r2SCAN+rVV10 predicts that Mn$_{12}$Ge$_{2}$SnSi (Fm$\bar{3}$) (remark: doubtful: the cells may be in different spin or electronic states, so their differences needn't come from the stated change) has an energy of mixing ΔE$_{mix}$ (reference states: Mn$_{6}$GeSi and Mn$_{6}$GeSn, both in space group Pm$\bar{3}$) of -36.78 meV atom⁻¹.